Within AM05, selenium-site sulfur (SSe) in MgAl$_{2}$Se$_{4}$ (P$\bar{4}$2m) (1 in 16) (remark: doubtful: it includes the strain energy of another functional's geometry) is found to have a substitution energy of -0.3 eV. the Ti$_{5}$Co$_{6}$Cu(001) surface (Immm) (6.0 Å film) was studied in r2SCAN, where its density of states within about 0.2 eV of the Fermi level equals 1.002 states/eV per atom.